r2SCAN predicts that YPd6Sn4 (P-6m2) has a states at the Fermi level of 0.55 per eV per atom.
r2SCAN+rVV10 predicts that monoclinic Ga3PTe3 (Cm, no. 8) has a nearest neighbours (Ga–P) of 2.38 Å and a nearest neighbours (Ga–Te) of 2.53 Å.
r2SCAN predicts that tetragonal BaSr2Ag2 (P4/mbm, no. 127) has a quadrupole coupling size (Sr) of 26.9 MHz, a highest NQR line (Sr) of 4.49 MHz, a field gradient Vzz (Ag) of -4.72 ×10²¹ V/m² and a field gradient's asymmetry (Ag) of 0.98.
r2SCAN shifted to the HSE06 gap gives rock-salt silver monobromide (Fm-3m, no. 225) a refractive index at long wavelengths of 2.24, an electronic permittivity of 5.01, a refractive index at 589 nm of 2.34, an onset of direct absorption at 1 per μm of 3.77 eV, a computed onset above band gap of 1.74 eV and an onset of direct absorption at 10 per μm of 3.88 eV. As measured, it has a refractive index of 2.2 (at 10000 nm) and an electronic permittivity of 4.62 (298 K).
r2SCAN+rVV10 gives monoclinic CsRb2HfBr8 (P2/m, no. 10) a field gradient Vzz (Cs) of 2.80 ×10²¹ V/m², a field gradient's asymmetry (Cs) of 0.14, a quadrupole coupling size (Cs) of 0.232 MHz, a highest NQR line (Cs) of 0.050 MHz, a field gradient Vzz (Rb) of -2.70 ×10²¹ V/m² and a field gradient's asymmetry (Rb) of 0.19.
r2SCAN predicts that Ti3PN2 (P63/mmc) has a resistivity times mean free path along worst axis of 10.7 ×10⁻¹⁶ Ω m².
r2SCAN predicts that Hf4GeC2Bi (P-6m2) has a nearest neighbours (Hf–C) of 2.28 Å, a nearest neighbours (Hf–Ge) of 2.85 Å and a nearest neighbours (Hf–Bi) of 3.10 Å.
r2SCAN predicts that trigonal MoNiP8 (P-31c, no. 163) has a plasma frequency of 1.36 eV, a rms Fermi velocity of 2.78 ×10⁵ m/s, a resistivity times mean free path of 83.7 ×10⁻¹⁶ Ω m², a lowest plasma frequency of 1.16 eV, a highest plasma frequency of 1.70 eV and a resistivity times mean free path along best axis of 60.8 ×10⁻¹⁶ Ω m².
r2SCAN predicts that trigonal Ta3V8Mo (P3m1, no. 156) has a plasma frequency of 2.95 eV, a rms Fermi velocity of 3.06 ×10⁵ m/s, a resistivity times mean free path of 18.2 ×10⁻¹⁶ Ω m², a lowest plasma frequency of 1.98 eV, a highest plasma frequency of 3.33 eV and a resistivity times mean free path along best axis of 14.3 ×10⁻¹⁶ Ω m².
r2SCAN+rVV10 gives monoclinic Zn3(AsO4)2·8H2O (C2/m, no. 12) a hole density of states mass of 8.1 m_e, an effective density of valence states at 300 K of 5.8e+20 per cm³ and a distance to the next valence band of 0.08 eV.
r2SCAN gives orthorhombic Zr2Ti3In3 (Immm, no. 71) a log moment slope with log volume of 1.41 and a hydrostatic bulk modulus of 97.1 GPa.
r2SCAN gives hexagonal Cm(BF4)3 (P6_3/m, no. 176) a site moments (Cm) of 6.53 μB.
r2SCAN+rVV10 predicts that monoclinic C7H4BrNO3 (P2_1/c, no. 14) has an electron density of states mass of 7.8 m_e, an effective density of conduction states at 300 K of 5.5e+20 per cm³, a distance to the next conduction band of 0.00 eV, a hole mass of 18 m_e, a hole density of states mass of 21 m_e and an effective density of valence states at 300 K of 2.3e+21 per cm³.
r2SCAN predicts that tetragonal CrAl4 (I4/m, no. 87) has a magnetic moment of 0.00 μB/atom.
r2SCAN+SOC predicts that RbPd(SO4)2 (P-1) has a magnetic anisotropy constant of 0.42 MJ/m³, a magnetic anisotropy energy of 0.46 meV per magnetic atom and a spin magnetisation of 0.07 T.
r2SCAN predicts that Zr5InSn3 (P63/mcm) has an electrons per atom (filled shells, Sn 5s) of 1.3, a band centre from the Fermi level (filled shells, Sn 5s) of -7.67 eV, an electrons per atom (filled shells, Sn 5p) of 2.9 and a band centre from the Fermi level (filled shells, Sn 5p) of -2.52 eV.